Task: estimate the PET-OMat-S (machine-learned potential) result for NiCu3Al4 in Pmmm, No. 47.
Answer: Hill shear modulus 29.48 GPa, modulus of elasticity (Hill average) 82.20 GPa, νH 0.394, polycrystalline longitudinal sound velocity 5.410 km s⁻¹, transverse wave speed cT in a polycrystalline solid 2.260 km s⁻¹ and Debye characteristic temperature from elastic data 325.0 K

Task: estimate the PET-OMat-S (machine-learned potential) result for Zr2TaN3 in P-3m1.
Answer: Hill shear modulus 114.6 GPa, modulus of elasticity (Hill average) 300.7 GPa, elastic tensor component C11 411.2 GPa, elastic tensor component C12 175.6 GPa, elastic tensor component C13 214.4 GPa and elastic tensor component C33 363.4 GPa

Q: What does MACE-MPA-0 (machine-learned potential) give for TiVC in P3m1, No. 156?
A: The Hill shear modulus is 71.36 GPa, the modulus of elasticity (Hill average) is 191.4 GPa, the elastic tensor component C11 is 341.9 GPa, the elastic tensor component C12 is 115.7 GPa, the elastic tensor component C13 is 130.1 GPa and the elastic tensor component C33 is 379.6 GPa.

Task: estimate the PET-OMat-S (machine-learned potential) result for YCd4PO4 in P4/mmm, No. 123.
Answer: Hill shear modulus 32.50 GPa, modulus of elasticity (Hill average) 86.58 GPa, elastic tensor component C11 149.4 GPa, elastic tensor component C12 84.25 GPa, elastic tensor component C13 48.06 GPa and elastic tensor component C33 125.9 GPa

Q: What does PET-MAD-S 1.6 (machine-learned potential) give for wurtzite magnesium monoxide in P63mc, No. 186?
A: The Hill shear modulus is 43.99 GPa, the modulus of elasticity (Hill average) is 117.0 GPa, the elastic tensor component C11 is 196.3 GPa, the elastic tensor component C12 is 100.8 GPa, the elastic tensor component C13 is 97.53 GPa and the elastic tensor component C33 is 109.9 GPa.
Measurements on MgO (Fm-3m) find a shear modulus of 128 GPa. Measurements on MgO (cubic, Fm-3m) find a Young's modulus of 320 GPa.

Task: estimate the PET-OMat-S (machine-learned potential) result for Mn6GaBi in P-6m2.
Answer: Hill shear modulus 23.10 GPa, modulus of elasticity (Hill average) 62.50 GPa, elastic tensor component C11 86.57 GPa, elastic tensor component C12 71.49 GPa, elastic tensor component C13 37.94 GPa and elastic tensor component C33 180.0 GPa

Q: What does PET-MAD-S 1.6 (machine-learned potential) give for MgZnSe2 in P63mc?
A: The Hill shear modulus is 22.27 GPa, the modulus of elasticity (Hill average) is 58.58 GPa, the elastic tensor component C11 is 84.75 GPa, the elastic tensor component C12 is 39.53 GPa, the elastic tensor component C13 is 32.22 GPa and the elastic tensor component C33 is 98.62 GPa.

Task: estimate the SevenNet-0 (machine-learned potential) result for TiHf2NbO8 in Pmmm.
Answer: Hill shear modulus 77.22 GPa, modulus of elasticity (Hill average) 205.9 GPa, νH 0.333, polycrystalline longitudinal sound velocity 6.570 km s⁻¹, transverse wave speed cT in a polycrystalline solid 3.287 km s⁻¹ and Debye characteristic temperature from elastic data 478.0 K

Q: What does CHGNet 0.3.0 (machine-learned potential) give for Ba2WReO6 in Fm-3m, No. 225?
A: The Hill shear modulus is 15.13 GPa, the modulus of elasticity (Hill average) is 43.82 GPa, the elastic tensor component C11 is 145.3 GPa, the elastic tensor component C12 is 136.2 GPa, the elastic tensor component C44 is 31.74 GPa and the νH is 0.448.

Task: estimate the PET-OMat-S (machine-learned potential) result for tin monocarbide in R-3m, No. 166.
Answer: Hill shear modulus 60.19 GPa, modulus of elasticity (Hill average) 149.7 GPa, elastic tensor component C11 206.4 GPa, elastic tensor component C12 56.00 GPa, elastic tensor component C13 28.17 GPa and elastic tensor component C33 238.2 GPa

Task: estimate the PBE+D3 result for zinc tin nitride in P-4m2, No. 115.
Answer: Hill shear modulus 65.78 GPa, modulus of elasticity (Hill average) 168.6 GPa, elastic tensor component C11 250.5 GPa, elastic tensor component C12 47.54 GPa, elastic tensor component C13 99.68 GPa and elastic tensor component C33 165.4 GPa

Q: What does Stillinger-Weber (force field) give for ordered Cd0.5Zn0.5S in P3m1, No. 156?
A: The Hill shear modulus is 38.30 GPa, the modulus of elasticity (Hill average) is 98.94 GPa, the elastic tensor component C11 is 138.4 GPa, the elastic tensor component C12 is 52.41 GPa, the elastic tensor component C13 is 48.93 GPa and the elastic tensor component C33 is 135.3 GPa.

Q: What does DFT (PBEsol) give for Ca3GeSe4 in Pmmm?
A: The Hill shear modulus is 34.26 GPa, the modulus of elasticity (Hill average) is 84.97 GPa, the νH is 0.240, the polycrystalline longitudinal sound velocity is 4.824 km s⁻¹ and the transverse wave speed cT in a polycrystalline solid is 2.821 km s⁻¹.

Task: estimate the SevenNet-0 (machine-learned potential) result for Sn2HfSiO8 in P2, No. 3.
Answer: Hill shear modulus 83.33 GPa, modulus of elasticity (Hill average) 219.2 GPa, νH 0.315, polycrystalline longitudinal sound velocity 6.610 km s⁻¹, transverse wave speed cT in a polycrystalline solid 3.432 km s⁻¹ and Debye characteristic temperature from elastic data 511.3 K

Q: What does PET-OMat-S (machine-learned potential) give for MnPdCo2 in P4mm, No. 99?
A: The Hill shear modulus is 65.44 GPa and the modulus of elasticity (Hill average) is 173.0 GPa.

Task: estimate the SevenNet-l3i5+D3(BJ) (machine-learned potential) result for ZrNb2Si3O12 in P1, No. 1.
Answer: Hill shear modulus 13.92 GPa, modulus of elasticity (Hill average) 37.10 GPa, νH 0.332, polycrystalline longitudinal sound velocity 4.194 km s⁻¹, transverse wave speed cT in a polycrystalline solid 2.101 km s⁻¹ and Debye characteristic temperature from elastic data 277.4 K

Q: What does PET-OMat-S (machine-learned potential) give for Cd3Cu3S5Se in Cm, No. 8?
A: The Hill shear modulus is 13.68 GPa and the modulus of elasticity (Hill average) is 38.22 GPa.

Task: estimate the PET-OMat-S (machine-learned potential) result for ordered Sn1.5Ge0.5C in Cm, No. 8.
Answer: Hill shear modulus 47.05 GPa, modulus of elasticity (Hill average) 117.7 GPa, νH 0.251, empirical Vickers hardness estimate 7.105 GPa, polycrystalline longitudinal sound velocity 4.769 km s⁻¹ and transverse wave speed cT in a polycrystalline solid 2.751 km s⁻¹

Q: What does SevenNet-l3i5 (machine-learned potential) give for BaNbSb2 in I4/mmm, No. 139?
A: The Hill shear modulus is 13.05 GPa, the modulus of elasticity (Hill average) is 36.00 GPa, the elastic tensor component C11 is 70.04 GPa, the elastic tensor component C12 is 47.11 GPa, the elastic tensor component C13 is 37.80 GPa and the elastic tensor component C33 is 64.36 GPa.

Q: What does SevenNet-l3i5 (machine-learned potential) give for FeCoMn2B4 in Pm, No. 6?
A: The Hill shear modulus is 95.92 GPa and the modulus of elasticity (Hill average) is 252.9 GPa.

Q: What does Stillinger-Weber (force field) give for Zn3S2Te in P3m1, No. 156?
A: The Hill shear modulus is 36.92 GPa, the modulus of elasticity (Hill average) is 99.20 GPa, the elastic tensor component C11 is 190.4 GPa, the elastic tensor component C12 is 94.88 GPa, the elastic tensor component C13 is 68.99 GPa and the elastic tensor component C33 is 131.2 GPa.

Q: What does PET-OMat-S (machine-learned potential) give for KEuAg2As2 in P-3m1, No. 164?
A: The Hill shear modulus is 18.84 GPa, the modulus of elasticity (Hill average) is 47.97 GPa, the elastic tensor component C11 is 88.78 GPa, the elastic tensor component C12 is 33.93 GPa, the elastic tensor component C13 is 20.03 GPa and the elastic tensor component C33 is 34.12 GPa.

Q: What does MACE-MPA-0 (machine-learned potential) give for BiPO5 in Cc, No. 9?
A: The Hill shear modulus is 25.28 GPa and the modulus of elasticity (Hill average) is 61.45 GPa.

Task: estimate the DFT (PBEsol) result for bismuth oxyselenide in I4/mmm, No. 139.
Answer: Hill shear modulus 34.44 GPa, modulus of elasticity (Hill average) 91.35 GPa, elastic tensor component C11 164.9 GPa, elastic tensor component C12 78.51 GPa and elastic tensor component C13 47.79 GPa
In the lab, it shows a Young's modulus of 59.9 GPa.